Crystal; Symmetry; Case; Theory; Remark; Result
NiCuAl; P3m1; neutral Ni-on-Al antisite, 27-atom cell, from the pure elements; r²SCAN; -; defect formation energy -0.4 eV
rock-salt MgSe; Fm-3m; (001) surface, 10.9 Å film; GGA-PBE; -; conduction band minimum below the vacuum level 3.3 eV
Cd₄TeSe₃; P-43m, cubic; -; PET-MAD-S 1.6 (machine-learned potential); -; "polycrystalline transverse sound velocity 1.605 km s⁻¹; Debye temperature derived from elastic moduli 172.2 K"
Sn₃SiGe₈; P31m, trigonal; -; MACE-MPA-0 (machine-learned potential); -; "Voigt–Reuss–Hill shear modulus 31.25 GPa; isotropic Young's modulus in the Voigt–Reuss–Hill (VRH) scheme 80.31 GPa; maximum zone-centre phonon frequency ω_max of the modelled cell 307.1 cm-1; alloy formation enthalpy from the P3m1 parent compounds SnGe₃ and SnSi₃ 2.014 meV per atom; VRH Poisson's ratio 0.285; empirical Vickers hardness estimate 4.719 GPa"
gallium(III) oxide; -; (100)-oriented slab, about 12 Å thick; GGA-PBEsol; -; "unit-cell parameter a 3.049 angstrom; b lattice parameter 5.813 angstrom; average nearest-neighbor distance 1.867 angstrom; height difference Δz between the highest and lowest atoms 10.06 angstrom"
AlN; -; (110) film, about 11 Å thick, with B for the outermost Al; HSE; -; conduction band minimum below the vacuum level 4.8 eV
CdHgS2; P3m1; (11-20) surface, 6.2 Å film; GGA-PBE; -; conduction band minimum below the vacuum level 4.2 eV
Ga3AlN4; P3m1; (11-20) surface, 8.0 Å film; WC; -; valence band maximum below the vacuum level 5.8 eV
SnSi₂C₃; Imm2, orthorhombic; -; rev-vdW-DF2; -; density of electronic states g(E) within roughly 0.2 eV on either side of the Fermi level 0.272 states/eV per atom
Cd₅STe₄; Cm, monoclinic; In dopant on a Cd site (In_Cd) (site 4 of 5), 1 in 15; GGA-PBE; -; "unit-cell parameter a 7.968 angstrom; b lattice parameter 4.599 angstrom; c lattice constant 19.02 angstrom; mean distance between the dopant and its 4 nearest neighbours 2.927 angstrom; change in average atomic volume 1.225 %"
Sn₃SiO₈; C2/m, monoclinic; -; SevenNet-l3i5+D3(BJ) (machine-learned potential); -; mean atomic volume 11 Å³ per atom
PtNiAl₃; P3m1, trigonal; -; GGA-PBE; -; frequency of the lowest Γ-point optical mode (negative values denote imaginary frequencies) 140.9 cm-1
La₄BiSb₃; Pm-3m, cubic; neutral Bi antisite on the Sb site (Bi_Sb), 32-atom cell; GGA-PBE; -; calculated energy gap between occupied and unoccupied states 0.000 eV
(001)-oriented GeSiO₄ surface; P2₁, monoclinic; 14.0 Å film; HSE06@PBE; -; conduction band minimum below the vacuum level 4.9 eV
1T-platinum diselenide; P-3m1, trigonal; neutral vacant Se site (Va_Se), 27-atom cell; GGA-PBEsol; -; "average nearest-neighbor outward relaxation at the defect site 0.022 angstrom; greatest distance moved by any host atom 0.086 angstrom"
S-phase MgCuAl₂; -; Li dopant on a Mg site (Li_Mg), 1 in 12; r²SCAN; -; "unit-cell parameter a 3.988 angstrom; b lattice parameter 9.227 angstrom; c lattice constant 7.037 angstrom; mean distance between the dopant and its 13 nearest neighbours 2.971 angstrom; change in average atomic volume -0.172 %"
ZrTa₂WC₄; Cmmm, orthorhombic; -; GGA-PBE; -; density of electronic states g(E) within roughly 0.4 eV on either side of the Fermi level 0.317 states/eV per atom
(11-20)-oriented trigonal strontium digermanide surface; -; 10.3 Å film; RPBE+D3; doubtful: it includes the strain energy of another functional's geometry; surface energy σ 0.7 J/m^2
In₆P₃SbAs₂; P31m, trigonal; -; HSE06+D3(BJ)-ATM; -; calculated minimum direct energy gap 0.622 eV
(110)-oriented PdAsSe surface; P2₁3, cubic; 4.3 Å film; WC; doubtful: it includes the strain energy of another functional's geometry; surface energy σ 0.8 J/m^2
R8 germanium; R-3, rhombohedral; -; GGA-PBE; -; density of electronic states g(E) within roughly 0.4 eV on either side of the Fermi level 0.165 states/eV per atom
MnP-type WP; Pnma; (001) surface, 6.2 Å film; GGA-PBEsol; -; density of electronic states g(E) within roughly 0.2 eV on either side of the Fermi level 0.780 states/eV per atom
HfGe2Si3N8; Pm; -; GGA-PBEsol; -; mean interatomic distance between germanium and its 4 nearest neighbouring atoms 1.840 angstrom
NiBrI; R3m, rhombohedral; neutral I antisite on the Br site (I_Br), 24-atom cell, from the pure elements; rev-vdW-DF2; -; defect formation energy 0.3 eV